Relaxed structures from a DFT study of MoOCl4 adsorbed on Si-terminated tetragonal MoSi2(112) precovered with 3.2 N(CH3)2 per nm²

They can include metastable forms and reference structures, such as a clean host or a free molecule. Learned potentials proposed many of the starting structures, and made any amorphous part.

A slab (C8Cl4H24Mo25N4OSi60), relaxed in rev-vdW-DF2 with the first 48 atoms held:
126
Lattice="12.8556 0 0 -3.222 9.6417 0 0 0 30" pbc="T T F"
Si 3.178 3.18 6
Si 9.606 3.18 6
Si -0.039 6.394 6
Si 6.389 6.394 6
Si 3.172 9.608 6
Si 9.6 9.608 6
Si 5.609 2.397 6.673
Si 12.036 2.397 6.673
Si 2.392 5.611 6.673
Si 8.82 5.611 6.673
Si -0.825 8.825 6.673
Si 5.603 8.825 6.673
Mo 1.581 1.583 7.321
Mo 8.009 1.583 7.321
Mo 4.793 4.797 7.321
Mo 11.22 4.797 7.321
Mo 1.576 8.011 7.321
Mo 8.004 8.011 7.321
Si 3.982 0.769 7.968
Si 10.41 0.769 7.968
Si 0.765 3.983 7.968
Si 7.193 3.983 7.968
Si 3.977 7.197 7.968
Si 10.404 7.197 7.968
Si 3.196 3.199 8.641
Si 9.624 3.199 8.641
Si -0.02 6.413 8.641
Si 6.407 6.413 8.641
Si 3.191 9.627 8.641
Si 9.619 9.627 8.641
Mo 5.597 2.385 9.289
Mo 12.024 2.385 9.289
Mo 2.38 5.599 9.289
Mo 8.808 5.599 9.289
Mo -0.836 8.813 9.289
Mo 5.591 8.813 9.289
Si 1.57 1.571 9.937
Si 7.997 1.571 9.937
Si 4.781 4.785 9.937
Si 11.209 4.785 9.937
Si 1.564 7.999 9.937
Si 7.992 7.999 9.937
Si 4 0.787 10.609
Si 10.428 0.787 10.609
Si 0.784 4.001 10.609
Si 7.212 4.001 10.609
Si 3.995 7.215 10.609
Si 10.423 7.215 10.609
Mo 3.196 3.192 11.233
Mo 9.619 3.199 11.249
Mo -0.027 6.406 11.24
Mo 3.183 9.625 11.248
Mo 6.409 6.409 11.251
Mo 9.621 9.625 11.261
Si 5.616 2.39 11.841
Si 12.031 2.414 11.882
Si 2.389 5.63 11.866
Si 8.831 5.62 11.875
Si -0.818 8.832 11.875
Si 5.605 8.827 11.875
Si 1.585 1.567 12.732
Si 7.998 1.564 12.75
Si 1.584 7.992 12.694
Si 4.784 4.783 12.755
Si 11.208 4.78 12.79
Si 7.999 8.016 12.797
Mo 10.428 0.802 13.133
Mo 0.815 4.018 13.134
Mo 7.222 4.017 13.149
Mo 4.006 7.213 13.12
Mo 4.027 0.828 13.159
Mo -2.411 7.232 13.155
Si 3.157 3.143 13.798
Si 9.583 3.14 13.842
Si -0.014 6.313 13.849
Si 6.36 6.401 13.826
Si 9.617 9.594 13.848
Si 3.096 9.494 14.063
Si 5.664 2.426 14.374
Si -0.557 8.656 14.387
Si -0.579 2.32 14.485
Si 2.618 5.547 14.504
Si 8.878 5.678 14.512
Si 5.54 8.973 14.479
O 2.434 9.051 15.638
N -0.797 2.425 16.198
H -0.853 4.539 16.187
N 2.769 5.412 16.213
N 8.764 5.674 16.241
N 5.698 9.085 16.22
H 7.91 1.296 16.33
H 7.268 4.196 16.294
H 4.082 7.048 16.314
H 1.502 3.743 16.43
H 6.893 7.364 16.438
Mo 0.822 9.444 16.386
H 11.975 0.344 16.531
Cl 5.223 2.275 16.53
H 10.175 7.221 16.474
Cl 2.087 1.04 16.702
C -1.164 3.69 16.813
Cl 0.129 7.246 16.948
C 8.206 0.461 16.982
C 11.75 1.289 17.045
H 10.595 3.748 16.954
C 2.107 4.421 17.043
C 7.905 4.767 16.983
C 3.608 6.315 16.98
C 9.582 6.53 17.087
C 6.419 8.142 17.053
H 10.684 1.293 17.325
H 7.297 0.053 17.458
H 4.393 5.738 17.506
H 2.857 3.819 17.586
H 8.496 4.048 17.583
H 7.21 8.653 17.631
H 7.253 5.324 17.681
H 10.28 5.938 17.706
H 3.011 6.861 17.733
H 8.849 0.868 17.782
H -0.685 3.793 17.803
H 1.457 4.917 17.784
H 8.948 7.119 17.774
H 5.745 7.656 17.783
H 12.354 1.326 17.97
Cl 1.333 9.572 18.676

A slab (C8Cl4H24Mo25N4OSi60, net moment 1.8 μB), relaxed in rev-vdW-DF2 with the first 48 atoms held:
126
Lattice="12.8556 0 0 -3.222 9.6417 0 0 0 30" pbc="T T F"
Si 3.178 3.18 6
Si 9.606 3.18 6
Si -0.039 6.394 6
Si 6.389 6.394 6
Si 3.172 9.608 6
Si 9.6 9.608 6
Si 5.609 2.397 6.673
Si 12.036 2.397 6.673
Si 2.392 5.611 6.673
Si 8.82 5.611 6.673
Si -0.825 8.825 6.673
Si 5.603 8.825 6.673
Mo 1.581 1.583 7.321
Mo 8.009 1.583 7.321
Mo 4.793 4.797 7.321
Mo 11.22 4.797 7.321
Mo 1.576 8.011 7.321
Mo 8.004 8.011 7.321
Si 3.982 0.769 7.968
Si 10.41 0.769 7.968
Si 0.765 3.983 7.968
Si 7.193 3.983 7.968
Si 3.977 7.197 7.968
Si 10.404 7.197 7.968
Si 3.196 3.199 8.641
Si 9.624 3.199 8.641
Si -0.02 6.413 8.641
Si 6.407 6.413 8.641
Si 3.191 9.627 8.641
Si 9.619 9.627 8.641
Mo 5.597 2.385 9.289
Mo 12.024 2.385 9.289
Mo 2.38 5.599 9.289
Mo 8.808 5.599 9.289
Mo -0.836 8.813 9.289
Mo 5.591 8.813 9.289
Si 1.57 1.571 9.937
Si 7.997 1.571 9.937
Si 4.781 4.785 9.937
Si 11.209 4.785 9.937
Si 1.564 7.999 9.937
Si 7.992 7.999 9.937
Si 4 0.787 10.609
Si 10.428 0.787 10.609
Si 0.784 4.001 10.609
Si 7.212 4.001 10.609
Si 3.995 7.215 10.609
Si 10.423 7.215 10.609
Mo -0.031 6.413 11.25
Mo 6.414 6.41 11.245
Mo 3.189 9.631 11.245
Mo 9.618 9.617 11.249
Mo 3.196 3.198 11.252
Mo 9.623 3.2 11.252
Si 8.835 5.622 11.848
Si 5.612 2.405 11.867
Si 12.041 2.393 11.872
Si 2.391 5.618 11.861
Si -0.816 8.824 11.85
Si 5.602 8.836 11.877
Si 11.23 4.799 12.74
Si 8.013 8.014 12.723
Si 1.563 1.575 12.783
Si 8.001 1.569 12.772
Si 4.779 4.789 12.767
Si 1.558 7.991 12.793
Mo 4.015 0.812 13.149
Mo 10.433 0.789 13.138
Mo 0.789 4.002 13.126
Mo 7.229 4.013 13.129
Mo 3.997 7.222 13.111
Mo -2.414 7.233 13.201
Si 3.163 3.178 13.837
Si 9.607 3.155 13.817
Si 6.387 6.37 13.802
Si 3.172 9.565 13.828
Si -0.041 6.355 13.901
Si 9.543 9.608 13.898
Si 8.87 5.597 14.401
Si -0.841 8.939 14.388
Si 5.735 2.429 14.502
Si -0.827 2.493 14.498
Si 2.446 5.645 14.462
Si 5.788 8.687 14.514
H 2.002 7.872 16.024
O 8.885 5.642 16.101
N 5.75 2.411 16.234
N -0.808 2.488 16.226
N 2.599 5.853 16.182
N 5.558 8.506 16.232
H 1.299 2.483 16.259
H 5.675 6.399 16.35
H 4.386 0.824 16.36
H 7.165 3.972 16.396
Cl -0.726 5.682 16.431
Mo 10.176 6.989 16.404
Cl 8.789 8.89 16.424
H 8.371 0.915 16.463
H 9.963 2.516 16.53
H 3.192 3.884 16.633
Cl -0.88 8.9 16.614
C 2.297 7.141 16.792
C 4.947 1.495 17.021
C 0.448 2.477 16.956
C 6.57 3.306 17.035
C 5.826 7.289 16.982
C 8.54 0.019 17.078
C 10.897 2.564 17.106
C 2.999 4.84 17.139
H 3.173 7.545 17.326
H 6.857 7.263 17.378
H 1.462 7.043 17.508
H 0.521 1.568 17.581
H 0.52 3.36 17.614
H 5.583 0.881 17.686
H 4.224 2.037 17.661
H 7.263 2.734 17.681
H 10.901 3.514 17.673
H 5.942 3.93 17.698
H 3.925 5.14 17.664
H 4.418 9.498 17.701
H 9.389 0.207 17.758
H 10.912 1.73 17.83
H 5.136 7.217 17.84
H 2.217 4.687 17.905
Cl 10.071 6.883 18.758

A slab (C8Cl4H24Mo25N4OSi60), relaxed in rev-vdW-DF2 with the first 48 atoms held:
126
Lattice="12.8556 0 0 -3.222 9.6417 0 0 0 30" pbc="T T F"
Si 3.178 3.18 6
Si 9.606 3.18 6
Si -0.039 6.394 6
Si 6.389 6.394 6
Si 3.172 9.608 6
Si 9.6 9.608 6
Si 5.609 2.397 6.673
Si 12.036 2.397 6.673
Si 2.392 5.611 6.673
Si 8.82 5.611 6.673
Si -0.825 8.825 6.673
Si 5.603 8.825 6.673
Mo 1.581 1.583 7.321
Mo 8.009 1.583 7.321
Mo 4.793 4.797 7.321
Mo 11.22 4.797 7.321
Mo 1.576 8.011 7.321
Mo 8.004 8.011 7.321
Si 3.982 0.769 7.968
Si 10.41 0.769 7.968
Si 0.765 3.983 7.968
Si 7.193 3.983 7.968
Si 3.977 7.197 7.968
Si 10.404 7.197 7.968
Si 3.196 3.199 8.641
Si 9.624 3.199 8.641
Si -0.02 6.413 8.641
Si 6.407 6.413 8.641
Si 3.191 9.627 8.641
Si 9.619 9.627 8.641
Mo 5.597 2.385 9.289
Mo 12.024 2.385 9.289
Mo 2.38 5.599 9.289
Mo 8.808 5.599 9.289
Mo -0.836 8.813 9.289
Mo 5.591 8.813 9.289
Si 1.57 1.571 9.937
Si 7.997 1.571 9.937
Si 4.781 4.785 9.937
Si 11.209 4.785 9.937
Si 1.564 7.999 9.937
Si 7.992 7.999 9.937
Si 4 0.787 10.609
Si 10.428 0.787 10.609
Si 0.784 4.001 10.609
Si 7.212 4.001 10.609
Si 3.995 7.215 10.609
Si 10.423 7.215 10.609
Mo 3.192 3.207 11.236
Mo 9.616 3.193 11.233
Mo -0.021 6.41 11.251
Mo 6.405 6.408 11.25
Mo 3.203 9.634 11.283
Mo 9.619 9.619 11.26
Si 5.62 2.399 11.835
Si 12.028 2.414 11.879
Si 2.377 5.626 11.867
Si 8.838 5.599 11.877
Si -0.833 8.822 11.883
Si 5.616 8.826 11.877
Si 8.045 1.617 12.648
Si 4.769 4.793 12.721
Si 1.565 1.557 12.752
Si 1.576 8 12.75
Si 8.019 8.006 12.755
Si 11.172 4.733 12.852
Mo 4.013 0.8 13.111
Mo 10.45 0.788 13.118
Mo 0.799 4.013 13.145
Mo 7.21 4.023 13.142
Mo 3.997 7.218 13.145
Mo 10.43 7.199 13.148
Si 3.134 3.119 13.799
Si -0.037 6.337 13.819
Si 6.35 6.376 13.804
Si 3.12 9.609 13.878
Si 9.618 9.567 13.858
Si 9.51 3.054 14.002
Si 5.56 2.496 14.346
Si -0.738 2.397 14.509
Si 2.574 5.546 14.508
Si 8.861 5.649 14.508
Si -0.504 8.679 14.509
Si 5.666 8.876 14.454
Cl 8.874 2.3 16.174
H -0.857 4.574 16.244
N 2.851 5.22 16.19
N 8.653 5.839 16.217
N -0.455 8.684 16.246
H 2.367 1.113 16.313
N -0.788 2.467 16.252
H 1.43 3.668 16.339
H 4.54 6.47 16.274
H 6.971 4.582 16.373
H 10.21 7.249 16.352
Mo 7.349 0.188 16.468
H -0.089 6.625 16.524
H 12.082 0.384 16.591
Cl 5.635 2.007 16.584
O 3.028 8.563 16.574
Cl 6.193 8.511 16.73
C -1.061 3.731 16.922
C 3.968 5.795 16.92
C 2.596 0.279 16.993
C 2.176 4.188 16.953
C 7.626 5.186 17.014
C 9.498 6.721 17.002
C 11.934 1.325 17.142
C -0.075 7.566 17.093
H 10.737 3.788 17.238
H 2.911 3.444 17.319
H 4.639 4.986 17.267
H 7.017 5.945 17.536
H 8.883 7.475 17.53
H 0.946 7.705 17.49
H 3.508 0.532 17.562
H 10.938 1.295 17.617
H 1.762 0.175 17.712
H -0.432 3.84 17.822
H 8.071 4.516 17.77
H 1.676 4.62 17.839
H 10.059 6.152 17.767
H 3.629 6.363 17.804
H -0.16 1.382 17.942
H -0.771 7.469 17.945
Cl 7.708 0.735 18.74

A slab (C8Cl4H24Mo25N4OSi60, net moment 1.8 μB), relaxed in rev-vdW-DF2 with the first 48 atoms held:
126
Lattice="12.8556 0 0 -3.222 9.6417 0 0 0 30" pbc="T T F"
Si 3.178 3.18 6
Si 9.606 3.18 6
Si -0.039 6.394 6
Si 6.389 6.394 6
Si 3.172 9.608 6
Si 9.6 9.608 6
Si 5.609 2.397 6.673
Si 12.036 2.397 6.673
Si 2.392 5.611 6.673
Si 8.82 5.611 6.673
Si -0.825 8.825 6.673
Si 5.603 8.825 6.673
Mo 1.581 1.583 7.321
Mo 8.009 1.583 7.321
Mo 4.793 4.797 7.321
Mo 11.22 4.797 7.321
Mo 1.576 8.011 7.321
Mo 8.004 8.011 7.321
Si 3.982 0.769 7.968
Si 10.41 0.769 7.968
Si 0.765 3.983 7.968
Si 7.193 3.983 7.968
Si 3.977 7.197 7.968
Si 10.404 7.197 7.968
Si 3.196 3.199 8.641
Si 9.624 3.199 8.641
Si -0.02 6.413 8.641
Si 6.407 6.413 8.641
Si 3.191 9.627 8.641
Si 9.619 9.627 8.641
Mo 5.597 2.385 9.289
Mo 12.024 2.385 9.289
Mo 2.38 5.599 9.289
Mo 8.808 5.599 9.289
Mo -0.836 8.813 9.289
Mo 5.591 8.813 9.289
Si 1.57 1.571 9.937
Si 7.997 1.571 9.937
Si 4.781 4.785 9.937
Si 11.209 4.785 9.937
Si 1.564 7.999 9.937
Si 7.992 7.999 9.937
Si 4 0.787 10.609
Si 10.428 0.787 10.609
Si 0.784 4.001 10.609
Si 7.212 4.001 10.609
Si 3.995 7.215 10.609
Si 10.423 7.215 10.609
Mo 9.612 3.198 11.243
Mo -0.021 6.417 11.243
Mo 6.407 6.402 11.245
Mo 9.618 9.627 11.248
Mo 3.204 3.197 11.256
Mo 3.188 9.631 11.257
Si 5.616 2.407 11.85
Si 12.043 2.406 11.853
Si 2.389 5.627 11.874
Si 8.829 5.602 11.86
Si -0.82 8.836 11.87
Si 5.609 8.816 11.867
Si 8.02 1.578 12.727
Si 4.803 4.809 12.716
Si 1.568 1.582 12.783
Si 11.193 4.773 12.808
Si 1.565 8.001 12.784
Si 7.978 8.001 12.769
Mo 4.011 0.795 13.149
Mo 10.435 0.788 13.116
Mo 0.787 4.014 13.111
Mo 4.002 7.226 13.132
Mo 10.432 7.24 13.135
Mo 7.235 4.017 13.208
Si 3.19 3.169 13.821
Si -0.046 6.359 13.821
Si 3.181 9.589 13.829
Si 9.575 9.617 13.825
Si 9.585 3.126 13.887
Si 6.297 6.378 13.931
Si 5.714 2.373 14.397
Si -0.826 2.491 14.437
Si 8.763 5.823 14.413
Si 2.571 5.501 14.5
Si -0.762 8.851 14.51
Si 5.615 8.932 14.489
H -1.403 4.721 15.968
N -0.609 2.768 16.14
O 8.718 5.576 16.087
H 7.835 8.936 16.136
N 2.346 5.422 16.225
N -0.873 8.789 16.24
N 5.727 8.921 16.212
Cl 5.666 5.756 16.336
H -2.295 7.23 16.289
H 1.918 7.482 16.32
Mo 7.471 4.185 16.432
H 3.702 0.728 16.477
Cl 9.082 2.47 16.501
H 2.6 3.34 16.464
H 0.076 0.838 16.622
Cl 5.682 2.314 16.622
H 3.664 8.948 16.619
C -0.931 4.069 16.717
C 7.021 8.869 16.874
C 2.05 6.62 16.991
C -1.719 7.863 16.974
C 3.133 0.021 17.093
C -0.176 1.788 17.115
C 2.635 4.268 17.058
H -0.026 4.576 17.088
C 4.624 8.947 17.151
H 7.134 7.92 17.43
H 3.634 4.343 17.524
H 10.342 0.066 17.586
H 11.212 3.95 17.551
H 1.113 6.489 17.567
H -1.113 7.207 17.627
H -2.431 8.407 17.624
H 0.72 2.141 17.655
H 2.856 6.846 17.71
H 0.623 9.09 17.718
H 7.894 0.217 17.774
H 2.482 0.597 17.776
H 4.665 8.067 17.819
H 11.888 1.604 17.866
H 1.889 4.186 17.868
Cl 7.302 4.213 18.762

A slab (C8Cl4H24Mo25N4OSi60, net moment 1.9 μB), relaxed in rev-vdW-DF2 with the first 48 atoms held:
126
Lattice="12.8556 0 0 -3.222 9.6417 0 0 0 30" pbc="T T F"
Si 3.178 3.18 6
Si 9.606 3.18 6
Si -0.039 6.394 6
Si 6.389 6.394 6
Si 3.172 9.608 6
Si 9.6 9.608 6
Si 5.609 2.397 6.673
Si 12.036 2.397 6.673
Si 2.392 5.611 6.673
Si 8.82 5.611 6.673
Si -0.825 8.825 6.673
Si 5.603 8.825 6.673
Mo 1.581 1.583 7.321
Mo 8.009 1.583 7.321
Mo 4.793 4.797 7.321
Mo 11.22 4.797 7.321
Mo 1.576 8.011 7.321
Mo 8.004 8.011 7.321
Si 3.982 0.769 7.968
Si 10.41 0.769 7.968
Si 0.765 3.983 7.968
Si 7.193 3.983 7.968
Si 3.977 7.197 7.968
Si 10.404 7.197 7.968
Si 3.196 3.199 8.641
Si 9.624 3.199 8.641
Si -0.02 6.413 8.641
Si 6.407 6.413 8.641
Si 3.191 9.627 8.641
Si 9.619 9.627 8.641
Mo 5.597 2.385 9.289
Mo 12.024 2.385 9.289
Mo 2.38 5.599 9.289
Mo 8.808 5.599 9.289
Mo -0.836 8.813 9.289
Mo 5.591 8.813 9.289
Si 1.57 1.571 9.937
Si 7.997 1.571 9.937
Si 4.781 4.785 9.937
Si 11.209 4.785 9.937
Si 1.564 7.999 9.937
Si 7.992 7.999 9.937
Si 4 0.787 10.609
Si 10.428 0.787 10.609
Si 0.784 4.001 10.609
Si 7.212 4.001 10.609
Si 3.995 7.215 10.609
Si 10.423 7.215 10.609
Mo 3.201 3.199 11.246
Mo 3.189 9.624 11.233
Mo 9.62 3.2 11.252
Mo -0.02 6.407 11.252
Mo 6.403 6.411 11.256
Mo 9.619 9.627 11.258
Si 5.608 2.415 11.852
Si 12.028 2.418 11.887
Si 2.399 5.615 11.871
Si 8.837 5.613 11.874
Si -0.829 8.829 11.879
Si 5.621 8.821 11.86
Si 1.588 1.571 12.732
Si 8.006 1.579 12.712
Si 1.563 7.985 12.703
Si 4.789 4.784 12.765
Si 11.208 4.772 12.825
Si 8.002 8.013 12.758
Mo 4.022 0.791 13.126
Mo 10.424 0.797 13.136
Mo 0.816 4.012 13.14
Mo 7.232 4.017 13.146
Mo 4.002 7.234 13.143
Mo 10.43 7.222 13.14
Si 3.186 3.11 13.831
Si -0.025 6.342 13.831
Si 6.344 6.389 13.831
Si 3.121 9.543 13.79
Si 9.612 9.562 13.842
Si 9.591 3.141 13.864
Si 5.892 2.246 14.402
Si -0.552 2.281 14.491
Si 2.569 5.568 14.505
Si 8.809 5.745 14.497
Si -0.526 8.688 14.5
Si 5.521 9.051 14.465
O 5.237 9.285 16.11
N -0.715 2.309 16.227
N 2.747 5.354 16.213
N 8.613 5.883 16.207
N -0.489 8.717 16.236
H 2.468 1.168 16.268
H -0.937 4.403 16.263
H 6.987 4.549 16.305
H 1.39 3.74 16.358
H 4.25 6.825 16.369
H 10.081 7.38 16.387
H -0.395 6.632 16.547
H 12.421 0.249 16.59
Cl 6.143 1.894 16.642
H 10.477 3.509 16.823
C 11.587 3.517 16.827
H 10.767 0.824 16.93
C 2.698 0.344 16.959
C 11.837 1.097 16.978
C 2.091 4.31 16.982
C 7.61 5.159 16.972
C 3.789 6.031 16.972
C 9.39 6.803 17.019
C -0.188 7.572 17.082
H 4.578 5.314 17.268
H 3.662 0.56 17.449
H 2.842 3.608 17.394
H 0.872 7.565 17.389
H 6.965 5.871 17.519
H 8.718 7.505 17.548
H 1.912 0.313 17.736
H 8.08 4.484 17.708
Mo 7.882 0.169 17.802
H 1.535 4.743 17.834
H 9.974 6.256 17.783
H -0.933 3.616 17.874
H 3.377 6.477 17.892
H 12.101 1.239 18.04
H -0.809 7.595 17.995
Cl 8.767 2.023 18.771
Cl 2.772 9.024 18.808
Cl 6.057 8.344 18.907

A slab (C8Cl4H24Mo25N4OSi60, net moment 0.6 μB), relaxed in rev-vdW-DF2 with the first 48 atoms held:
126
Lattice="12.8556 0 0 -3.222 9.6417 0 0 0 30" pbc="T T F"
Si 3.178 3.18 6
Si 9.606 3.18 6
Si -0.039 6.394 6
Si 6.389 6.394 6
Si 3.172 9.608 6
Si 9.6 9.608 6
Si 5.609 2.397 6.673
Si 12.036 2.397 6.673
Si 2.392 5.611 6.673
Si 8.82 5.611 6.673
Si -0.825 8.825 6.673
Si 5.603 8.825 6.673
Mo 1.581 1.583 7.321
Mo 8.009 1.583 7.321
Mo 4.793 4.797 7.321
Mo 11.22 4.797 7.321
Mo 1.576 8.011 7.321
Mo 8.004 8.011 7.321
Si 3.982 0.769 7.968
Si 10.41 0.769 7.968
Si 0.765 3.983 7.968
Si 7.193 3.983 7.968
Si 3.977 7.197 7.968
Si 10.404 7.197 7.968
Si 3.196 3.199 8.641
Si 9.624 3.199 8.641
Si -0.02 6.413 8.641
Si 6.407 6.413 8.641
Si 3.191 9.627 8.641
Si 9.619 9.627 8.641
Mo 5.597 2.385 9.289
Mo 12.024 2.385 9.289
Mo 2.38 5.599 9.289
Mo 8.808 5.599 9.289
Mo -0.836 8.813 9.289
Mo 5.591 8.813 9.289
Si 1.57 1.571 9.937
Si 7.997 1.571 9.937
Si 4.781 4.785 9.937
Si 11.209 4.785 9.937
Si 1.564 7.999 9.937
Si 7.992 7.999 9.937
Si 4 0.787 10.609
Si 10.428 0.787 10.609
Si 0.784 4.001 10.609
Si 7.212 4.001 10.609
Si 3.995 7.215 10.609
Si 10.423 7.215 10.609
Mo 3.196 3.193 11.241
Mo 9.622 3.196 11.256
Mo -0.019 6.411 11.252
Mo 6.406 6.407 11.252
Mo 3.189 9.624 11.252
Mo 9.612 9.625 11.254
Si 5.616 2.404 11.846
Si 5.606 8.841 11.845
Si 12.043 2.404 11.87
Si 2.393 5.618 11.866
Si 8.819 5.623 11.884
Si -0.818 8.827 11.87
Si 8.013 1.579 12.729
Si 4.778 4.796 12.73
Si 1.585 1.561 12.764
Si 11.234 4.782 12.758
Si 1.577 7.998 12.776
Si 8.018 7.989 12.758
Mo 4.017 0.796 13.146
Mo 0.806 4.004 13.132
Mo 7.221 4.014 13.15
Mo -2.413 7.224 13.147
Mo 4.008 7.226 13.137
Mo 10.447 0.81 13.162
Si 3.178 3.157 13.815
Si 9.626 3.152 13.837
Si -0.021 6.34 13.84
Si 3.192 9.582 13.846
Si 9.625 9.568 13.84
Si 6.398 6.331 13.854
Si 5.68 2.401 14.301
Si 5.777 8.743 14.289
Si -0.585 2.332 14.499
Si 2.574 5.537 14.495
Si 9.096 5.498 14.518
Si -0.637 8.758 14.508
N -0.748 2.398 16.213
N 2.722 5.493 16.218
N 8.814 5.54 16.232
N -0.575 8.75 16.231
H 3.576 0.999 16.34
H -0.178 4.431 16.27
H 3.129 7.561 16.342
H 8.919 7.647 16.292
H 11.492 0.395 16.456
H 2.231 3.449 16.471
H 8.597 3.455 16.512
H -1.522 6.869 16.464
C -0.655 3.677 16.913
C 8.472 6.814 16.855
H 7.37 6.962 16.874
C 3.21 0.206 17.007
C 11.514 1.338 17.02
C 2.725 4.269 17.014
H 7.179 4.419 17.013
C 8.288 4.402 16.978
C 3.186 6.658 16.966
C -1.052 7.657 17.071
H 11.198 4.046 17.199
H 10.477 1.591 17.314
H 3.762 3.957 17.252
H 4.237 6.532 17.297
H -0.221 7.212 17.646
H 0.83 9.493 17.631
H 2.448 0.635 17.683
H -0.048 3.564 17.826
H -1.794 8.024 17.8
H 12.095 1.194 17.946
H 2.563 6.802 17.864
H 8.839 6.846 17.893
H 2.193 4.426 17.966
H 8.672 4.423 18.012
Cl 10.539 5.77 19.891
Cl 0.855 5.769 19.963
Cl 0.841 2.588 20.243
Cl 10.491 2.613 20.265
Mo -0.754 4.232 20.709
O -0.765 4.403 22.361

A slab (C8H24Mo24N4Si60), relaxed in rev-vdW-DF2 with the first 48 atoms held:
120
Lattice="12.8556 0 0 -3.222 9.6417 0 0 0 30" pbc="T T F"
Si 3.178 3.18 6
Si 9.606 3.18 6
Si -0.039 6.394 6
Si 6.389 6.394 6
Si 3.172 9.608 6
Si 9.6 9.608 6
Si 5.609 2.397 6.673
Si 12.036 2.397 6.673
Si 2.392 5.611 6.673
Si 8.82 5.611 6.673
Si -0.825 8.825 6.673
Si 5.603 8.825 6.673
Mo 1.581 1.583 7.321
Mo 8.009 1.583 7.321
Mo 4.793 4.797 7.321
Mo 11.22 4.797 7.321
Mo 1.576 8.011 7.321
Mo 8.004 8.011 7.321
Si 3.982 0.769 7.968
Si 10.41 0.769 7.968
Si 0.765 3.983 7.968
Si 7.193 3.983 7.968
Si 3.977 7.197 7.968
Si 10.404 7.197 7.968
Si 3.196 3.199 8.641
Si 9.624 3.199 8.641
Si -0.02 6.413 8.641
Si 6.407 6.413 8.641
Si 3.191 9.627 8.641
Si 9.619 9.627 8.641
Mo 5.597 2.385 9.289
Mo 12.024 2.385 9.289
Mo 2.38 5.599 9.289
Mo 8.808 5.599 9.289
Mo -0.836 8.813 9.289
Mo 5.591 8.813 9.289
Si 1.57 1.571 9.937
Si 7.997 1.571 9.937
Si 4.781 4.785 9.937
Si 11.209 4.785 9.937
Si 1.564 7.999 9.937
Si 7.992 7.999 9.937
Si 4 0.787 10.609
Si 10.428 0.787 10.609
Si 0.784 4.001 10.609
Si 7.212 4.001 10.609
Si 3.995 7.215 10.609
Si 10.423 7.215 10.609
Mo 9.618 3.202 11.249
Mo 3.197 3.189 11.257
Mo -0.03 6.418 11.257
Mo 6.406 6.408 11.257
Mo 3.183 9.634 11.253
Mo 9.622 9.618 11.258
Si 8.829 5.612 11.839
Si -0.81 8.821 11.842
Si 5.607 2.407 11.859
Si 12.043 2.4 11.867
Si 2.408 5.611 11.869
Si 5.614 8.823 11.874
Si 1.558 1.601 12.746
Si 7.997 1.591 12.741
Si 11.21 4.793 12.735
Si 1.573 8.011 12.734
Si 7.983 8.024 12.733
Si 4.777 4.796 12.787
Mo 10.436 0.809 13.128
Mo 0.782 4.012 13.123
Mo 3.998 7.229 13.119
Mo 4.027 0.808 13.181
Mo 7.22 4.009 13.157
Mo -2.413 7.234 13.18
Si 3.125 3.223 13.845
Si 9.58 3.186 13.832
Si -0.065 6.389 13.832
Si 3.148 9.605 13.824
Si 12.738 0.007 13.861
Si 6.312 6.441 13.861
Si 8.732 5.749 14.28
Si -0.936 9.049 14.285
Si 5.586 2.538 14.499
Si 11.95 2.643 14.486
Si 2.265 5.889 14.483
Si 5.476 9.127 14.482
N 5.599 2.47 16.238
N -0.864 2.611 16.22
H 4.312 5.154 16.208
N 2.344 5.907 16.228
H 7.595 8.577 16.244
N 5.539 9.039 16.227
H 1.111 3.337 16.294
H 3.965 1.148 16.371
H 7.242 3.771 16.398
H 10.06 1.79 16.46
H 0.391 6.635 16.542
H 3.498 9.453 16.523
C 0.371 2.849 16.946
C 3.488 5.339 16.914
C 6.692 8.416 16.854
C 4.645 1.71 17.027
C 6.56 3.202 17.045
H 6.551 7.32 16.976
C 10.926 2.101 17.062
C 1.291 6.362 17.114
C 4.355 9.027 17.064
H 0.806 1.899 17.321
H 3.225 4.376 17.398
H 4.081 8.005 17.388
H 11.269 1.223 17.64
H 5.161 0.991 17.691
H 4.039 2.377 17.671
H 7.164 2.511 17.665
H 6.051 3.909 17.729
H 3.861 6.014 17.707
H 1.61 7.255 17.688
H 10.597 2.872 17.786
H 0.187 3.501 17.82
H 1.01 5.579 17.843
H 6.869 8.847 17.856
H 4.521 9.638 17.973
